{"compound": "wet chemical oxidation of the Si-Si bond of Si(SiH3)(OH)2-SiH3 (Si cluster model) with aqueous H2O2", "system": "no further explicit waters, etchant at 1 mol/L, one-step oxidation", "method": "PBE0-D3(BJ)/SMD//B3LYP-D4", "remark": "this method missed its lab check", "Gibbs energy barrier at 25 °C (largest rise from the reactants or any minimum reached first) [kJ/mol]": 113.9, "log10 of the Eyring rate per bond in s⁻¹ (25 °C, 1 mol/L of etchant)": -7.2}
{"compound": "hydroxylated m-HfO2(-111) with 2.3 terminal and 2.3 bridging OH groups per nm²", "system": "band of the O-H stretch of hydrogen-bonded OH bonded to two Hf (the highest in wavenumber of 3 such; one mode per cell) at the reacting site after the step O-H* + TaCl5 → O-TaCl4* + HCl, 1.3 nm² cell", "method": "r2SCAN+rVV10", "remark": "such values missed their lab check in r2SCAN+rVV10; the product may have lower forms; rough for a hydrogen-bonded group", "anharmonic wavenumber (Morse estimate) [cm-1]": 3130}
{"compound": "Sn monomer at a close-packed step on W(110)", "method": "transition-state theory on r2SCAN+rVV10", "remark": "this method missed its lab check on barriers; the slab's magnetism may be an artefact", "rate per path of hopping on the terrace (25 °C) [s⁻¹]": 11000, "rate per path of hopping on the terrace (100 °C) [s⁻¹]": 510000, "rate per path of hopping on the terrace (250 °C) [s⁻¹]": 4e+07, "rate per path of hopping on the terrace (400 °C) [s⁻¹]": 4.6e+08}
{"compound": "Si2Cl6 adsorbed on Ni-terminated δ-Ni2Si(100) (axes b < a < c) precovered with 3.8 CO per nm²", "system": "1.05 nm² cell", "method": "rev-vdW-DF2", "remark": "this method missed its lab check on clean surfaces", "adsorption energy (negative if bound) [eV]": -0.65}
{"compound": "IrSi (iridium monosilicide)", "space_group": "Pnma, #62", "system": "suspended (001)-oriented film, 1.88 nm in thickness,, 24 atomic layers, both faces Si-terminated and cut 0.89 Å above the next Ir layer, 300 K, current along [100]", "method": "r²SCAN", "remark": "not checked against measurements", "ballistic conductance per width (Fermi level shifted by -0.2 eV) [G₀/nm]": 4.19, "ballistic conductance per width (Fermi level shifted by -0.1 eV) [G₀/nm]": 4.38, "ballistic conductance per width (Fermi level shifted by +0.1 eV) [G₀/nm]": 3.29, "ballistic conductance per width (Fermi level shifted by +0.2 eV) [G₀/nm]": 3.32}
{"compound": "adsorbate-free rutile-type SnO2(110)", "system": "ordered monolayer of the thiol C6H5F9S (R-SH → RS* + H*, R = 1H,1H,2H,2H-perfluorohexyl, H* on a surface anion), 3.11 molecules per nm², 2 per cell", "method": "rev-vdW-DF2", "remark": "this kind of calculation missed its lab check; sensitive to the slab's thickness; such changes were mostly too negative", "change in work function on coating (the step in the vacuum level, with no band bending) [eV]": 0.06}
{"compound": "wurtzite gallium nitride", "system": "Zn_Ga–Fe_Ga center, charge -1, spin 5/2, about Cs symmetry, nucleus: Ga with 4 N at 1.94 to 1.95 Å, 3.19 Å from the atom with the most spin", "method": "r2SCAN on HSE06 geometries", "remark": "the isotropic part lacks core polarization; in a test radical the isotropic part was over 25% off the all-electron value", "isotropic ⁶⁹Ga hyperfine coupling a [MHz]": 7.20, "axial ⁶⁹Ga hyperfine coupling b (A∥ = a + 2b) [MHz]": 0.92}
{"compound": "amorphous InGaZnO_x (In/Ga/Zn molar ratio 5/1/3)", "system": "H on metal at an O vacancy holding one H (charge -1; with two electrons trapped on metals)", "method": "r²SCAN", "remark": "such values missed their lab check, which had only other elements; a learned potential made the glass; most sites may ionize in a larger cell; most sites are probably less stable than at charge +1", "size of the quadrupole coupling C_Q of ²H (mean over 18 sites) [MHz]": 0.056, "size of the quadrupole coupling C_Q of ²H (lowest of 18 sites) [MHz]": 0.035, "size of the quadrupole coupling C_Q of ²H (highest of 18 sites) [MHz]": 0.086, "scatter (1σ) of the size of the quadrupole coupling C_Q of ²H (over 18 sites) [MHz]": 0.016, "size of the quadrupole coupling C_Q of ²H (mean over the 7 sites where it's bonded to 1 In and 1 Zn) [MHz]": 0.046, "size of the quadrupole coupling C_Q of ²H (mean over the 4 sites where it's bonded to 2 Zn) [MHz]": 0.067}
{"compound": "[Ge(C2H4O2)(OH)4]²⁻ anion in water", "system": "octahedral, singlet, ligand bound by 2 alcohol O; ligand, in any protonation state: ethylene glycol", "method": "B3LYP-D4/C-PCM with no outer waters", "O-H bond length of the most positive H [Å]": 0.967, "zero-point energy [kJ/mol]": 304.7, "coordination number of Ge": 6}
{"compound": "Ga-Zn-O in the amorphous phase (Ga:Zn at. ratio 1:5)", "system": "O atom (bonded to 1 Ga and 2 Zn; 2.73 Å from the defect) at interstitial H (charge +1; as a hydroxyl; nearest metals Zn at 2.5 Å, Ga at 2.5 Å, Zn at 2.5 Å, Zn at 2.6 Å and Zn at 2.7 Å)", "method": "r²SCAN", "remark": "such values missed their lab check; a learned potential made the glass", "quadrupole coupling C_Q of ¹⁷O [MHz]": 5.10, "field-gradient asymmetry η": 0.82}
{"compound": "Sr5Ti4O13 in the Ruddlesden-Popper structure with potassium on strontium sites and tantalum on titanium sites (1 K and 1 Ta in 2 formula units)", "system": "lowest arrangement found, stress-free, space group C2", "method": "DD-PBE0 on r2SCAN+rVV10 geometries", "remark": "not checked against measurements", "calculated band gap [eV]": 3.51}
{"compound": "Sn_3 cluster on monolayer MoTe2", "system": "lowest form found, unreacted with the surface", "method": "rev-vdW-DF2", "remark": "the same calculation in r2SCAN+rVV10 missed its lab check", "binding energy per atom against isolated adatoms (positive if bound) [eV]": 1.18, "energy to detach one atom as an isolated adatom [eV]": 1.81}
{"compound": "[In(CN)(H2O)5]²⁺ in aqueous solution", "system": "octahedral, singlet, ligand bound by 1 C; ligand, in any protonation state: cyanide", "method": "B3LYP-D4/C-PCM with no outer waters", "O-H bond length of the most positive H [Å]": 0.974, "zero-point energy [kJ/mol]": 344.1, "coordination number of In": 6}
{"compound": "bare (10-10)-oriented β-Si3N4 surface", "system": "surface Si atom (bonded to 3 N; 0.1 Å below the adsorbate-free surface's top heavy atom) beside intact adsorbed O3, coverage 0.76 per nm²", "method": "r2SCAN on r2SCAN+rVV10 geometries", "remark": "a bond of the surface opens", "Bader charge of Si (ground state) [e]": 2.96, "Bader charge of Si (with the core hole, counting its charge) [e]": 2.78}
{"compound": "In-Zn-O in the amorphous phase (In:Zn at. ratio 1:2)", "system": "O atom (bonded to 2 In and 2 Zn at 2.07 to 2.17 Å), defect-free, quenched sample 7", "method": "r²SCAN", "remark": "such values missed their lab check; a learned potential made the glass", "quadrupole coupling C_Q of ¹⁷O [MHz]": 2.44, "field-gradient asymmetry η": 0.64}
{"compound": "dissociation of adsorbed CCHCHC into 2 adsorbed CHC on Ir(100)", "method": "harmonic transition-state theory on RPBE//rev-vdW-DF2", "log10 of the forward rate constant in s⁻¹ (200 °C)": -0.6, "log10 of the forward rate constant in s⁻¹ (300 °C)": 1.8, "log10 of the forward rate constant in s⁻¹ (400 °C)": 3.5, "log10 of the backward rate constant in s⁻¹ (300 °C, per site at unit coverages)": -1.6}